Within BEEF-vdW, monoclinic HfZrPtSe3STe2 (Cm, no. 8) (remark: doubtful: the cell and its end members may not have kept one structure) is found to have an energy of mixing ΔE_mix (reference states: Hf2PtSe3STe2 and Zr2PtSe3STe2, both in space group Cm) of -1.242 meV atom⁻¹.